First-principles data

Sn5Ge3Si4 in Pm, Ga substituting for Si (next to 2 Ge and 2 Si), 1 in 8 / r²SCAN / substitution energy E_sub: -0.3 eV
Zn4S2SeTe in P3m1, I substituting for Te (site 1 of 2), 1 in 8 / LDA (remark: doubtful: it includes the strain energy of another functional's geometry) / substitution energy E_sub: 0.6 eV
S8V5 in C2/m, ruthenium replacing vanadium (Ru_{V}) (site 1 of 3), 1/10 substitution / optB88-vdW (remark: doubtful: it includes the strain energy of another functional's geometry) / substitution energy E_sub: 1.4 eV
CdO4Sn3 in P2_1/m, fluorine replacing oxygen (F_{O}) (site 1 of 4), 1/16 substitution / r²SCAN+D3(BJ) / substitution energy E_sub: -1.3 eV
low-pressure BMg3N3, palladium replacing magnesium (Pd_{Mg}) (3-fold site), 1/24 substitution / r²SCAN / substitution energy E_sub: 3.9 eV
Bi2Ge3O9 in P6_3/m, rhenium replacing bismuth (Re_{Bi}), 1/4 substitution / HSE / substitution energy E_sub: 3.7 eV
Nb2Mn3Ge in P63/mmc, Ti substituting for Nb, 1 in 12 / GGA-PBEsol / substitution energy E_sub: -0.3 eV
Fe5Ge3 in P6_3/mcm, aluminum replacing germanium (Al_{Ge}), 1/12 substitution / PET-OMat-S (machine-learned potential) / substitution energy E_sub: -0.3 eV